DFT results

Sn silicate Sn-O bond cleavage by HF (Sn(OH)3-OSi(OH)3 cluster, water as solvent), 3 further explicit waters, etchant at 1 mol/L, a path on which the metal first binds the new group
functional: LC-ωPBE-D3(BJ)/SMD//B3LYP-D4
remark: this method missed its lab check; the change with temperature is unreliable; the metal has fewer neighbors than in many solids, so may react far more easily than its film; the metal may hold too few waters; ωB97M-V's barriers on metals are below measured ones; forms with a further bridge, which can be much lower, were left out
log₁₀(k_TST/s⁻¹) per bond (80 °C, [etchant] = 1 M): 5.7

AlN (wurtzite), B content 8.33% of cation sites, (0001) film at 0% biaxial strain, one quasi-random Al44B4N48 cell
functional: r2SCAN+rVV10
effective coordination number of aluminum: 4.0
average bond length of Al: 1.883 Å
effective coordination number of boron: 4.0
average bond length of B: 1.660 Å
effective coordination number of nitrogen: 3.8
average bond length of N: 1.851 Å

Si, (O_i + H_i) complex, charge 0, spin 1/2, about Cs symmetry, nucleus: Si with 4 Si at 2.35 to 2.36 Å, 3.51 Å from the atom with the most spin, mean of 2 alike
functional: r2SCAN on HSE06 geometries
remark: this charge is never the stable one; probably depends on the cell's size
net unpaired spin inside the atomic Voronoi polyhedron: 0.019 electrons

gaseous GeH(OH), name: hydrido(hydroxo)germanium
functional: ωB97X-D3(BJ)
centre-to-ligand Ge–H distance: 1.591 Å
Ge–O distance: 1.790 Å
θ_H-Ge-O: 92 °

gaseous LaMeCl2, name: dichloro(methyl)lanthanum
functional: ωB97X-D3(BJ)
Hirshfeld charge on La: 0.98 e
Hirshfeld fragment charge of the CH3 ligand: -0.29 e
Hirshfeld (stockholder) charge of each Cl atom: -0.34 e

hcp Ru(0001) / 2.4 O atoms per nm² / CsCl-type NiAl(110) junction, listed from the bottom up, matched at 13:7 surface cells, strained by up to 1.1%, close-packed rows parallel
functional: r²SCAN
remark: an idealized interface; a lower structure may exist
Q_Bader/A of the O: -4.3 e/nm²

amorphous HfO2 with 6.7 OH per 100 Å² of surface, (cyclopentadienyl)tris(dimethylamido)hafnium adsorbed on a full inhibitor layer of 2,2,6,6-tetramethyl-3,5-heptanedione (enol) (bound by Hthd + OH* → C11H19O2* + H2O; 1.7 per nm²), 1.19 nm² cell, gas at 10 Pa
functional: transition-state theory on HSE06-D3(BJ)//r2SCAN+rVV10
remark: not checked against measurements; one patch of a glass that a learned potential made; with estimated vibrations
log10 of the equilibrium fractional coverage by the intact molecule at 250 °C, ignoring reactions: -8.6

amorphous mixed oxide of indium, gallium and zinc in the atomic proportions 2:1:1, O atom (bonded to 3 In and 1 Zn; 3.51 Å from the defect) at interstitial H (charge +1; as a hydroxyl; nearest metals In at 2.6 Å, In at 2.7 Å, In at 2.7 Å, Zn at 2.8 Å and Ga at 3.2 Å)
functional: r²SCAN
remark: such values missed their lab check; a learned potential made the glass
NQCC C_Q for ¹⁷O: 2.74 MHz
quadrupolar asymmetry parameter ηQ: 0.41

I⁺ loss from the rearranged gas-phase CI4⁺ ion to give CI3
functional: ωB97M-V//ωB97X-D3(BJ)
remark: not checked against measurements
ΔE_diss(0 K): 2.88 eV

the gas-phase ion-pair formation e⁻ + BCl(OMe) → BCl⁻ + OCH3⁺ (rearranged) + e⁻
functional: r2SCAN-D4//ωB97X-D3(BJ)
remark: not checked against measurements
thermochemical reaction threshold ΔE(0 K): 11.56 eV

half-Heusler NiSbZn
functional: TASK
remark: not checked against measurements
ρλ at constant λ: 9.88 ×10⁻¹⁶ Ω m²

bare TiN(100), F atom (bonded to Mo; 3.9 Å above the adsorbate-free surface's top heavy atom) of intact adsorbed MoF6, coverage 0.86 per nm²
functional: PBEsol ΔSCF on r2SCAN+rVV10 geometries
remark: not checked against measurements
F 1s CLS vs. Mo-bonded F in gas-phase MoF6 (WF of the adsorbate-free surface added): -7.22 eV